First-principles data

formula  case  method  remark  result
vacuum-separated ZrO$_{2}$ (101) slab containing 12 cation planes and constructed from the non-centrosymmetric orthorhombic structure (space group Pca2_1)  polar axis c, with 3 H2O taken up on each face and 1 × (H⁺ taken off on the positive face and H⁺ added on the negative face) per 37 Å² cell  r2SCAN on r2SCAN+rVV10 geometries  not checked against measurements; rough, as the bare film leaves this phase  ΔE per cell for H$_{2}$O uptake by the bare film (ΔE < 0 is favorable) -9.230 eV
vacuum-separated HfO$_{2}$ (101) slab containing 8 cation planes and constructed from the non-centrosymmetric orthorhombic structure (space group Pca2_1)  polar axis c, with 3 H2O taken up on each face per 36 Å² cell  LDA on r2SCAN+rVV10 geometries  the same calculation in r2SCAN+rVV10 missed its lab check; includes the effect of the field from its faces' net charge; it may have no barrier to the lower form; only metastable  reaction energy per H$_{2}$O taken up by the bare film (negative if exothermic) -1.818 eV
freestanding (112)-oriented tetragonal Hf$_{0.5}$Zr$_{0.5}$O$_{2}$ (P42/nmc) thin film with a thickness of 8 cation layers  indexed on a 3.6 × 3.6 × 5.2 Å cell, Hf and Zr in alternate planes, with 1 × (O replaced by 2 Cl) on each face per 37 Å² cell  one-shot HSE06 on r2SCAN+rVV10 orbitals and geometries  not checked against measurements; the film left that phase as it relaxed, and what it became depends on the search; rough, as the bare film leaves this phase  E$_{sub}$ per substitution of 2 Cl for one O on the pristine slab, using HCl and producing H$_{2}$O (negative when energetically favoured) -2.559 eV